Compound, System, Theory, Remark, Result
"β-Si3N4 (0001) surface with NH2 and NH coverages of 6.0 and 6.0 nm⁻², loaded with 2.7 nm⁻² HCl", "one impact of a neutral 25 eV Ar atom, incident along the normal, on a line that passes 1.67 Å from Cl 1.9 Å above the top and 1.51 Å from H 0.5 Å above the top, slab at 0 K, depths below the host's highest atom, negative above it", r2SCAN molecular dynamics, "one trajectory, not a mean", depth of the projectile (at 201.1 fs) -2.65 Å
siloxane-bridged bare quartz SiO2(0001) (α phase), "one impact of a neutral 25 eV Ar atom, incident along the normal, aimed at a point 0.1 Å from the highest Si atom, on a line that passes 1.57 Å from O at the top and 1.51 Å from O 0.1 Å below the top, slab at 0 K, depths below the host's highest atom, negative above it", r2SCAN molecular dynamics, "one trajectory, not a mean", depth of the projectile (at 1.2 fs) -3.12 Å; depth of the projectile (at 7.1 fs) -2.47 Å; depth of the projectile (at 13.1 fs) -1.82 Å; depth of the projectile (at 19.5 fs) -1.18 Å; depth of the projectile (at 24.4 fs) -0.83 Å; depth of the projectile (at 38.5 fs) -0.85 Å
monolayer of WS2, "one impact of a neutral 5 eV Cl atom, incident along the normal, on a line that passes 0.49 Å from S at the top and 1.42 Å from W 1.6 Å below the top, slab at 0 K, depths below the host's highest atom, negative above it", r2SCAN molecular dynamics, "one trajectory, not a mean", depth of the projectile (at 1.3 fs) -3.68 Å; depth of the projectile (at 13 fs) -3.05 Å; depth of the projectile (at 24.4 fs) -2.42 Å; depth of the projectile (at 36.1 fs) -1.79 Å; depth of the projectile (at 44.6 fs) -1.46 Å; depth of the projectile (at 70.2 fs) -1.41 Å
single WSe2 sheet, "one impact of a neutral 25 eV Ar atom, incidence angle 0°, b = 0.51 Å from the topmost Se and b = 1.48 Å from W 1.7 Å below the top, T_slab = 0 K, depth below the uppermost host atom, negative above", r2SCAN molecular dynamics, "one trajectory, not a mean", depth of the projectile (at 1.2 fs) -3.82 Å; depth of the projectile (at 7.1 fs) -3.17 Å; depth of the projectile (at 13 fs) -2.52 Å; depth of the projectile (at 19.3 fs) -1.88 Å; depth of the projectile (at 27.1 fs) -1.30 Å; depth of the projectile (at 28.8 fs) -1.25 Å
clean (111) surface of copper, "one impact of a neutral 25 eV F atom, incidence along the surface normal, impact parameters of 0.71 Å and 1.90 Å with respect to two first-layer Cu atoms, surface temperature 0 K, depth counted downward from the top host atom", r2SCAN molecular dynamics, "one trajectory, not a mean", depth of the projectile (at 0.5 fs) -2.76 Å; depth of the projectile (at 4.3 fs) -2.13 Å; depth of the projectile (at 8 fs) -1.50 Å; depth of the projectile (at 12.1 fs) -0.89 Å; depth of the projectile (at 12.8 fs) -0.81 Å; depth of the projectile (at 17.7 fs) -0.57 Å
clean (100) surface of tungsten, "one impact of a neutral 15 eV He atom, incidence along the surface normal, impact parameters of 1.86 Å and 1.91 Å with respect to two first-layer W atoms, surface temperature 0 K, depth counted downward from the top host atom", r2SCAN molecular dynamics, "one trajectory, not a mean", depth of the projectile (at 0.5 fs) -2.97 Å; depth of the projectile (at 2.9 fs) -2.32 Å; depth of the projectile (at 5.4 fs) -1.67 Å; depth of the projectile (at 7.8 fs) -1.02 Å; depth of the projectile (at 10.4 fs) -0.38 Å; depth of the projectile (at 13.2 fs) 0.27 Å
"half-monolayer O on Mo(110), (2×1) structure with O in threefold-coordinated hollow sites", "one impact of a neutral 50 eV Ar atom, angle of incidence 75° (normal = 0°), 1.74 Å from O 1.1 Å above the top and 1.92 Å from O 1.1 Å above the top, 0 K, depth below the topmost host atom, negative for positions above it", r2SCAN molecular dynamics, "one trajectory, not a mean", depth of the projectile (at 0.8 fs) -4.15 Å; depth of the projectile (at 5 fs) -3.98 Å; depth of the projectile (at 9.2 fs) -3.81 Å; depth of the projectile (at 13.4 fs) -3.64 Å; depth of the projectile (at 17.6 fs) -3.48 Å; depth of the projectile (at 21.8 fs) -3.32 Å
Cl-terminated Si0.5Ge0.5(100)-(2×1) (one Cl per dimer atom), "one impact of a neutral 50 eV Ar atom, θ = 0°, impact point 0.1 Å from the topmost atom, Cl, trajectory 0.10 Å from Cl sitting 2.0 Å above the top and 0.75 Å from top-level Ge, T = 0 K, depth measured downward from the host's top atom, negative above it", r2SCAN molecular dynamics, "the slab is thin for this impact; one trajectory, not a mean", depth of the projectile (at 46.7 fs) -3.24 Å; depth of the projectile (at 71 fs) -3.69 Å; depth of the projectile (at 94.2 fs) -4.13 Å; depth of the projectile (at 117.7 fs) -4.58 Å; depth of the projectile (at 141 fs) -5.03 Å
H-terminated Si(100)-(2×1) (one H per dimer atom), "one impact of a neutral 25 eV Kr atom, incident along the surface normal, aim point 0.1 Å from the topmost Si, trajectory 0.58 Å from H (1.4 Å above the top) and 0.10 Å from a top Si, T = 0 K, depth measured down from the topmost host atom (negative above)", r2SCAN molecular dynamics, "one trajectory, not a mean", depth of the projectile (at 1.3 fs) -4.45 Å; depth of the projectile (at 9.8 fs) -3.80 Å; depth of the projectile (at 18.5 fs) -3.15 Å; depth of the projectile (at 26.9 fs) -2.53 Å; depth of the projectile (at 36.6 fs) -1.87 Å; depth of the projectile (at 46.7 fs) -1.27 Å
"Cl-covered GaN(0001), θ = 0.75 per top Ga atom", "one impact of a neutral 25 eV Ar atom, normally incident, aim offset 0.1 Å from the highest Ga atom, line passing Cl (1.8 Å above the top) at 1.78 Å and Cl (1.8 Å above the top) at 1.85 Å, slab 0 K, depth origin at the host's highest atom, increasing downward, negative above", r2SCAN molecular dynamics, "one trajectory, not a mean", depth of the projectile (at 1.2 fs) -5.02 Å; depth of the projectile (at 7.1 fs) -4.37 Å; depth of the projectile (at 13 fs) -3.72 Å; depth of the projectile (at 19.2 fs) -3.08 Å; depth of the projectile (at 26.1 fs) -2.44 Å; depth of the projectile (at 34.1 fs) -1.83 Å
aminated monoclinic HfO2(001) with 3.8 bridging NH2 per 100 Å² and 3.8 bridging OH per 100 Å², "one impact of a neutral 25 eV Ar atom, normal incidence, aimed 0.1 Å from the highest Hf atom, on a line passing 1.90 Å from H 1.2 Å above the top and 1.82 Å from N 0.4 Å above the top, slab at 0 K, depth measured below the host's highest atom, negative above it", r2SCAN molecular dynamics, "one trajectory, not a mean", depth of the projectile (at 37.6 fs) -0.72 Å; depth of the projectile (at 46.6 fs) -1.20 Å; depth of the projectile (at 55.6 fs) -1.73 Å; depth of the projectile (at 64.6 fs) -2.27 Å; depth of the projectile (at 73.6 fs) -2.81 Å; depth of the projectile (at 82 fs) -3.32 Å